First-principles data

Compound & Case & Theory & Remark & Indium-115 quadrupolar coupling C_Q [MHz] \\
\hline
amorphous form of In2O3 & In atom (bonded to 6 O at 2.12 to 2.26 Å), defect-free, melt-quenched sample 6 & HSE06 on r²SCAN geometries & such values missed their lab check, which had only other elements; a learned potential made the glass & 177 \\